Calculated properties

Formula  System  Functional  Remark  Result
TiI4 adsorbed on Si-terminated C54-TiSi2(111) precovered with 17.6 Ti per nm²  1.36 nm² cell  rev-vdW-DF2  an adsorbed state may be short-lived; it may split as it lands  net Bader charge on the adsorbate -1.98 e; work function change on adsorption 0.35 eV; highest harmonic wavenumber of the adsorbate 184 cm-1
COH adsorbed on the Al/Ir-terminated IrAl(110) surface  -  rev-vdW-DF2  -  net Bader charge on the adsorbate -0.29 e; work function change on adsorption (one adsorbate per 1.02 nm²) -0.45 eV; highest harmonic wavenumber of the adsorbate 3511 cm-1
Mo((CH3)3CN)2(N(CH3)2) adsorbed on Mo/N-terminated β-Mo2N(001)  -  rev-vdW-DF2  the program warned about an electronic state  net Bader charge on the adsorbate -0.97 e; work function change on adsorption (one adsorbate per 1.62 nm²) -0.93 eV; highest harmonic wavenumber of the adsorbate 3028 cm-1
SiMe3(OEt) adsorbed on hydroxylated monoclinic ZrO2(-111), with 4.5 bridging OH per nm²  coverage 0.75 per nm², intact  r2SCAN+rVV10  a bond of the surface opens  net Bader charge on the adsorbate 0.02 e; vacuum level shift on adsorption -0.74 eV
SiMe3Cl adsorbed on diamond(100)-(2×1), with one H on each dimer atom  coverage 0.99 per nm², intact  r2SCAN+rVV10  -  net Bader charge on the adsorbate 0.00 e; vacuum level shift on adsorption -0.28 eV
Hf(OtBu)4 adsorbed on bare Ru(0001)  coverage 0.63 per nm², intact  r2SCAN+rVV10  -  net Bader charge on the adsorbate -0.25 e; work function change on adsorption -1.66 eV
RuO4 adsorbed on Si(100)-(2×1), with one H on each dimer atom  coverage 0.85 per nm², intact  r2SCAN+rVV10  the gap nearly closes, so it's sensitive to the cell and method; at best metastable, as a reacted form is lower in r2SCAN+rVV10; a bond of the surface opens; some Bader basins are ill defined  net Bader charge on the adsorbate -1.71 e
SiH2F adsorbed on Rh(211)  -  rev-vdW-DF2  a bond is so stretched that an adsorbate may be little more than its pieces; some starts fell apart, so it may be short-lived  net Bader charge on the adsorbate 0.45 e; work function change on adsorption (one adsorbate per 1.07 nm²) 0.20 eV; highest harmonic wavenumber of the adsorbate 2125 cm-1
Ta(NMe2)5 adsorbed on α-cristobalite SiO2(101) with 4.9 Si-CH3 per nm²  coverage 0.61 per nm², intact  r2SCAN+rVV10  -  net Bader charge on the adsorbate 0.00 e; vacuum level shift on adsorption 0.08 eV
MoI on the (110) surface of molybdenum precovered with 8.0 oxygen atoms per nm²  1.12 nm² cell  rev-vdW-DF2  the layer rearranges into a higher form than its reference, and a lower one may exist  net Bader charge on the adsorbate 0.22 e; work function change on adsorption -0.31 eV; highest harmonic wavenumber of the adsorbate 253 cm-1
CHNCH adsorbed on the Al/Co-terminated CoAl(110) surface  -  rev-vdW-DF2  -  net Bader charge on the adsorbate -1.72 e; work function change on adsorption (one adsorbate per 0.91 nm²) -0.33 eV; highest harmonic wavenumber of the adsorbate 3006 cm-1
CCHCHCHO/W(110)  -  rev-vdW-DF2  -  net Bader charge on the adsorbate -1.88 e; work function change on adsorption (one adsorbate per 1.14 nm²) -0.43 eV; highest harmonic wavenumber of the adsorbate 3051 cm-1
Si(nPr)Cl3 adsorbed on bare Cu2O(111)  coverage 0.81 per nm², intact  r2SCAN+rVV10  at best metastable, as a reacted form is lower in r2SCAN+rVV10  net Bader charge on the adsorbate 0.01 e; vacuum level shift on adsorption -0.56 eV
Ti(NMe2)4 adsorbed on bare amorphous InGaZnO4  coverage 0.86 per nm², intact  r2SCAN+rVV10  one small patch, and a learned potential made the glass; at best metastable, as a reacted form is lower in r2SCAN+rVV10  net Bader charge on the adsorbate 0.23 e; vacuum level shift on adsorption -1.47 eV
CH3NCN* on Si-terminated CoSi2(111)  -  rev-vdW-DF2  -  net Bader charge on the adsorbate -1.42 e; work function change on adsorption (one adsorbate per 1.12 nm²) -0.65 eV; highest harmonic wavenumber of the adsorbate 3040 cm-1
SiH4/fluorinated rutile-TiO2(110) (F_t 5.2 nm⁻², F_br 5.2 nm⁻²)  coverage 0.87 per nm², intact  r2SCAN+rVV10  the surface is metastable, as it has a lower form; at best metastable, as a reacted form is lower in r2SCAN+rVV10  net Bader charge on the adsorbate 0.02 e; vacuum level shift on adsorption -0.03 eV
SiN(CH3)2 adsorbed on the Co/Si-terminated CoSi(100) surface  -  rev-vdW-DF2  -  net Bader charge on the adsorbate 0.10 e; work function change on adsorption (one adsorbate per 1.17 nm²) -0.46 eV; highest harmonic wavenumber of the adsorbate 3005 cm-1
Mo(CH3NCH2)(N(CH3)2) adsorbed on Si-terminated Mo3Si(110)  -  rev-vdW-DF2  -  net Bader charge on the adsorbate -0.83 e; work function change on adsorption (one adsorbate per 1.35 nm²) -0.82 eV; highest harmonic wavenumber of the adsorbate 3043 cm-1
Ti(cyclo[CCHCHCHCHCH])(C6H6) adsorbed on Al-terminated γ-TiAl(110)  -  rev-vdW-DF2  -  net Bader charge on the adsorbate -0.34 e; work function change on adsorption (one adsorbate per 1.83 nm²) -0.57 eV; highest harmonic wavenumber of the adsorbate 3123 cm-1
CH3CHNHCH3/Ir(111)  -  rev-vdW-DF2  -  net Bader charge on the adsorbate 0.08 e; work function change on adsorption (one adsorbate per 1.03 nm²) -1.20 eV; highest harmonic wavenumber of the adsorbate 3302 cm-1
atomic hydrogen adsorbed on Si-terminated NbSi2(10-12)  -  rev-vdW-DF2  -  net Bader charge on the adsorbate -0.59 e; work function change on adsorption (one adsorbate per 1.53 nm²) -0.07 eV; highest harmonic wavenumber of the adsorbate 1453 cm-1
CH2 adsorbed on the Al/Rh-terminated RhAl(110) surface  -  rev-vdW-DF2  -  net Bader charge on the adsorbate -0.62 e; work function change on adsorption (one adsorbate per 1.01 nm²) -0.17 eV; highest harmonic wavenumber of the adsorbate 3029 cm-1
N/β-Si3N4(0001) (bare surface)  coverage 0.67 per nm²  r2SCAN+rVV10  the surface is metastable, as it has a lower form  net Bader charge on the adsorbate -0.59 e; vacuum level shift on adsorption 0.04 eV; magnitude of the adsorbate's Hirshfeld spin moment 0.01 μB
Al(CH3)* on Al/Ni-terminated NiAl(110) precovered with 7.5 Cl*/nm²  0.94 nm² cell  rev-vdW-DF2  -  net Bader charge on the adsorbate 1.44 e; work function change on adsorption 0.02 eV; highest harmonic wavenumber of the adsorbate 3029 cm-1
Pt(111) with adsorbed NF3 and no other surface species or termination layer  coverage 0.94 per nm², intact  r2SCAN+rVV10  at best metastable, as a reacted form is lower in r2SCAN+rVV10  net Bader charge on the adsorbate 0.00 e; work function change on adsorption -0.36 eV
HNMe2 adsorbed on TiN(111), with a full layer of NH in the places of the next N  coverage 1.08 per nm², intact  r2SCAN+rVV10  an idealized termination  net Bader charge on the adsorbate -0.02 e; work function change on adsorption 0.28 eV
NH3 adsorption complex on hydroxylated rutile SnO2(110) (4.7 terminal OH/nm², 4.7 bridging OH/nm²)  coverage 0.78 per nm², intact  r2SCAN+rVV10  at best metastable, as a reacted form is lower in r2SCAN+rVV10  net Bader charge on the adsorbate 0.06 e; vacuum level shift on adsorption -0.28 eV
SiCH3* on Si-terminated TaSi2(10-12)  -  rev-vdW-DF2  -  net Bader charge on the adsorbate -0.11 e; work function change on adsorption (one adsorbate per 1.53 nm²) -0.24 eV; highest harmonic wavenumber of the adsorbate 3027 cm-1
SiMe3Cl adsorbed on Si0.5Ge0.5(100), with OH on each dimer's Si and H on its Ge, on alternate sides of the row  coverage 0.82 per nm², intact  r2SCAN+rVV10  one random arrangement of the alloy  net Bader charge on the adsorbate 0.03 e; vacuum level shift on adsorption -0.50 eV
adsorbed I atom on Si-terminated tetragonal MoSi2(112) in the presence of preadsorbed O (12.1 atoms nm⁻²)  1.24 nm² cell  rev-vdW-DF2  the surface itself rearranges; the layer has a lower arrangement that the search missed; may include a further rebuilding of the surface  net Bader charge on the adsorbate -0.44 e; work function change on adsorption 0.12 eV; highest harmonic wavenumber of the adsorbate 140 cm-1
SiMe3(NHSiMe3) adsorbed on bare Co(0001)  coverage 0.68 per nm², intact  r2SCAN+rVV10  at best metastable, as a reacted form is lower in r2SCAN+rVV10  net Bader charge on the adsorbate -0.03 e; work function change on adsorption -0.54 eV; magnitude of the adsorbate's Hirshfeld spin moment 0.06 μB
CH2C(O)CO adsorbed on Cu(111)  -  rev-vdW-DF2  -  net Bader charge on the adsorbate -0.60 e; work function change on adsorption (one adsorbate per 0.9 nm²) 0.16 eV; highest harmonic wavenumber of the adsorbate 3107 cm-1